[r2SCAN+D3(BJ)] Rh2 Sn1 Y1 (space group P6_3/mmc, no. 194): heat of formation = -0.81 eV per atom
[HSE06] Nb1 Si2 Zr2 (space group P4/mbm, no. 127) (remark: doubtful: it includes the strain energy of another functional's geometry): heat of formation = -0.97 eV per atom
[MACE-MPA-0 (machine-learned potential)] Co10 Cu1 Ni1 (space group Cm, no. 8): heat of formation = 0.04 eV per atom
[HSE06] Al2 C2 Mn1 Mo3 (space group P3m1, no. 156) (remark: doubtful: it includes the strain energy of another functional's geometry): heat of formation = -0.09 eV per atom